Simulation summary

According to r²SCAN, Na5AgAs2S8 [Pm, No. 6] has a median ħω of optical transitions of 6.709 eV and an alloy formation enthalpy from the Pmn21 parent compounds Ag3AsS4 and Na3AsS4 of 7.317 meV per atom. At the HSE level, Ca4GeTe4S [I4] shows a median ħω of optical transitions of 5.145 eV and an alloy formation enthalpy from the I4 parent compounds Ca4GeS5 and Ca4GeTe5 of 22.04 meV per atom. At the mBJ level, K2TeCl4I2 [I4/mmm, No. 139] shows a median ħω of optical transitions of 5.099 eV. According to GGA-PBEsol, LaY3Lu4O12 [Pm, No. 6] has a median ħω of optical transitions of 8.266 eV and an alloy formation enthalpy from the Pnma parent compounds LaLuO3 and YLuO3 of 5.545 meV per atom. According to TASK, LaBiO2I2 [P4mm, No. 99] has a median ħω of optical transitions of 7.014 eV. At the B3LYP level, LuScInF7 [Immm, No. 71] shows a median ħω of optical transitions of 10.68 eV. According to AK13, Mg4CdBeS3Te3 [Cm, No. 8] has a median ħω of optical transitions of 6.986 eV. According to GGA-PBEsol, Cs2Rb4Au6SbAs3 [Pm] has a median ħω of optical transitions of 3.020 eV and an alloy formation enthalpy from the R-3m parent compounds CsRb2Au3Sb2 and CsRb2Au3As2 of 2.468 meV per atom.